DFT results

B1 magnesia was studied in PBEsol (partly with r²SCAN force constants), where its phonon cutoff frequency equals 20.7 THz, its speed of sound of the slow TA branch averaged over all directions equals 5.58 km s⁻¹, its directionally averaged fast transverse sound velocity equals 6.19 km s⁻¹ and its directionally averaged longitudinal sound velocity equals 9.62 km s⁻¹.
Within PBEsol (partly with r²SCAN force constants), 3C-carborundum is found to have a phonon cutoff frequency of 28.6 THz, a speed of sound of the slow TA branch averaged over all directions of 7.11 km s⁻¹, a directionally averaged fast transverse sound velocity of 8.35 km s⁻¹ and a directionally averaged longitudinal sound velocity of 12.3 km s⁻¹.
rutile germanium oxide was studied in HSE06 (partly with r²SCAN force constants), where its phonon cutoff frequency equals 26.5 THz, its speed of sound of the slow TA branch averaged over all directions equals 4.49 km s⁻¹, its directionally averaged fast transverse sound velocity equals 5.61 km s⁻¹ and its directionally averaged longitudinal sound velocity equals 9.08 km s⁻¹.